Computed values

Hf4RhZn (No. 123), under biaxial strain of +1% in the (001) plane
functional: TM
calculated band gap: 0.0 eV

RuO4 (No. 121), at a pressure of 1.5 GPa
functional: HSE06+D3
calculated band gap: 3.6 eV

Ge2BiSbSe5 (No. 8)
functional: MGGAC
calculated band gap: 0.4 eV

Zn5S4Te (No. 160)
functional: TASK
calculated band gap: 1.6 eV

IrAu3 (No. 221)
functional: hybrid DFT (HSE06)
calculated band gap: 0.0 eV

Mg2AlNbO6 (No. 225)
functional: GW (G0W0@HSE06)
calculated band gap: 3.7 eV

GaAl2B2P5 (No. 160), using the GaAl2B2As5 cell parameters
functional: DFT-PBEsol
calculated band gap: 0.7 eV

AgCu2AlO4 (I-42m)
functional: hybrid DFT (HSE06)
calculated band gap: 2.4 eV